Computed values

Task: estimate the AM05 result for a neutral native scandium interstitial in Sc5CSe4 (I4/m) (30-site supercell, all Δμ = 0 relative to the elemental phases) (remark: doubtful: it includes the strain energy of another functional's geometry).
Answer: ΔE_f 3.2 eV

Q: What does rev-vdW-DF2 give for substitutional titanium (site 2 of 2) in 4H-Ge (P63/mmc) (substituted fraction x = 1/32) (remark: doubtful: it includes the strain energy of another functional's geometry)?
A: The ΔE_sub is 1.3 eV.

Q: What does hybrid DFT (HSE06) give for S substituting for As in In2AlAs2Sb (I-4m2) (1 in 10)?
A: The calculated largest gap near E_F is 0.500 eV and the calculated energy gap between occupied and unoccupied states is 0.000 eV.

Task: estimate the r2SCAN+rVV10 result for Ti6Ni7Al16 (Fm-3m).
Answer: formation enthalpy -0.6 eV/atom

Q: What does hybrid DFT (HSE06) give for a (100)-oriented surface of Zr2AuAl2 (P4/mbm) (16.4 Å thick)?
A: The density of states within about 0.2 eV of the Fermi energy is 0.306 states/eV per atom.

Task: estimate the hybrid DFT (HSE06) result for the (110) surface of HfMnIr2 (Fm-3m) (4.4 Å film).
Answer: density of states within about 0.2 eV of the Fermi energy 0.373 states/eV per atom, electron spin polarization in an energy window around E_F 28.83 % and maximum local spin moment 4.421 μB

Q: What does r2SCAN+D4 give for a neutral In vacancy (next to 1 As and 3 N) in In3Ga3N4As2 (Cm) (36-atom cell)?
A: The density of states within about 0.4 eV of the Fermi energy is 0.113 states/eV per atom.

Q: What does r2SCAN+D3(BJ) give for Sb6SeS5 (P1) (remark: doubtful: it includes the strain energy of another functional's geometry)?
A: The formation enthalpy is -0.2 eV/atom.

Q: What does hybrid DFT (HSE06) give for Ti3Ir2Si3 (Cmcm)?
A: The density of states within about 0.4 eV of the Fermi energy is 0.445 states/eV per atom.

Task: estimate the DFT (LDA) result for HfZrNbN2 (R3m).
Answer: density of states within about 0.4 eV of the Fermi energy 0.375 states/eV per atom

Q: What does r2SCAN+SOC give for the neutral nitrogen interstitial in LaScC (Pmmn) (36-site supercell, all Δμ = 0 relative to the elemental phases) (remark: doubtful: it includes the strain energy of another functional's geometry)?
A: The ΔE_f is -2.8 eV.

Q: What does DFT (r2SCAN) give for a neutral scandium monovacancy (site 2 of 2) in ordered ScRu2Ga0.5Al0.5 (P4/mmm) (calculated in a cell of 32 atoms)?
A: The density of states within about 0.4 eV of the Fermi energy is 0.703 states/eV per atom.